First-principles data

1. gold(III) oxide (space group #43): r2SCAN hole eff. mass (a direction) 2.0 m_e, m_h* along b 2.4 m_e, hole effective mass along [001] 3.8 m_e